At the HSE03 level, Na4Se5S (space group #8) (remark: doubtful: it includes the strain energy of another functional's geometry) shows a formation energy referenced to the Cmc21 phases of Na2S3 and Na2Se3 of 14.08 meV/atom.